Calculated properties

[LDA] Sr2CdPbS4 in P2/m, #10: harmonic mean of the directional hole effective masses = 0.475 m₀
[HISS] AgTaCl6 in R-3, #148, at 1.5 GPa: calculated Eg = 3.73 eV
[HSE06+D3(BJ)] Sn3S5Te in P31m: formation energy from the elements = -0.52 eV atom⁻¹
[rVV10] TaWMo2S8 in P3m1, #156: bulk modulus B = 58 GPa
[r2SCAN] NaZnTeH in R-3m, #166: total (electronic + ionic) dielectric constant = 11.4
[OFR2] Al3Sc2Au2Zn in P-4m2, #115: electronic density of states near the Fermi level (within about 0.2 eV) = 0.375 states/eV per atom
[PBEsol] YPtP in P-6m2: average volume per atom = 18.5 Å³ per atom
[SCAN] Ta2Ti2MoP5 in P-6m2, #187: net magnetization = 0.15 Bohr magnetons per atom
[PBEsol] ZnSnP2 in P-4m2, #115: average volume per atom = 22.3 Å³ per atom
[PBEsol] CaSn2Sb in P4/mmm, #123, -4.5% biaxial strain in the (001) plane: lowest q = 0 optical phonon frequency ν_opt (minus sign if imaginary) = 57.09 cm^-1
[r²SCAN+D3(BJ)] ZrTiVS6 in P3m1: lowest q = 0 optical phonon frequency ν_opt (minus sign if imaginary) = -127.6 cm^-1
[r2SCAN] Ga2NP in Cm, #8: electronic density of states near the Fermi level (within about 0.4 eV) = 0.061 states/eV per atom
[HSE06] MgCdO2 in R3m, #160: calculated Eg = 2.17 eV
[r2SCAN] Hf3ZrV2N6 in P-6m2, #187: average volume per atom = 10.7 Å³ per atom
[r2SCAN] Na2TlNbO4 in I-42m, #121, -3% biaxial strain in the (001) plane, other dimensions held: lowest q = 0 optical phonon frequency ν_opt (minus sign if imaginary) = 35.96 cm^-1, ⟨ε∞⟩ = 3.769, n∞ (orientational average) = 1.942, optical anisotropy Δn (ne − no) = -0.044
[HSE06+D3(BJ)] 1T-PdSe2, at 1 GPa: electronic density of states near the Fermi level (within about 0.2 eV) = 0.303 states/eV per atom, average Fermi velocity = 5.631 10⁵ m/s
[MACE-MPA-0 (machine-learned potential)] RbLi2ScAs2 in P-3m1, #164: average volume per atom = 23.4 Å³ per atom
[MS1] MgZn2O3 in I-4m2, #119, -1% biaxial strain in the (001) plane: average volume per atom = 12.0 Å³ per atom
[PBEsol] Ta4Mo in I4/m, #87: average volume per atom = 17.1 Å³ per atom
[PBEsol] AlP in P4_2/mnm, #136, +3% biaxial strain in the (100) plane, other dimensions held: calculated Eg (direct) = 1.534 eV; vs experiment: unstrained AlP (phase not stated): smallest direct gap = 3.62 eV (77 K)
[PBEsol] VPd2Ag in P4/mmm (remark: without LO-TO splitting): highest-frequency Γ mode without LO–TO splitting = 271 cm^-1
[PET-OMat-S (machine-learned potential)] InAl4AsPSb3 in Cm, #8: vL (polycrystal) = 4.716 km s⁻¹, transverse acoustic velocity vT in polycrystalline form = 2.653 km s⁻¹, θD^el = 290.6 K
[LDA] NiAs-type ScTe in P63/mmc, +3% uniaxial strain along [11-20] (remark: doubtful): average Fermi velocity = 3.021 10⁵ m/s
[SOGGA] GaAl2BN4 in I-4, #82: lowest q = 0 optical phonon frequency ν_opt (minus sign if imaginary) = 281.1 cm^-1, ⟨ε∞⟩ = 5.186, n∞ (orientational average) = 2.277, optical anisotropy Δn (ne − no) = 0.014